Simulation summary

formula, space group, system, method, mean outward shift of the defect site's first shell of neighbours [Å], largest shift of a host atom [Å]
CuPt-ordered GaInSb2, "R3m, #160", "neutral V(Sb) defect (next to 3 Ga and 1 In), 28-atom cell", PBE, 0.141, 1.007
orthorhombic Al3GaTi4, "Cmmm, #65", "neutral V(Al) defect (next to 3 Al, 1 Ga and 8 Ti), 32-atom cell", PBEsol, -0.012, 0.033
phenacite-type Ge3N4, -, "neutral V(Ge) defect, 28-atom cell", PBE, 0.024, 0.359
monoclinic In2Mg, "C2/m, #12", "neutral V(Mg) defect, 27-atom cell", PBEsol, -0.042, 0.055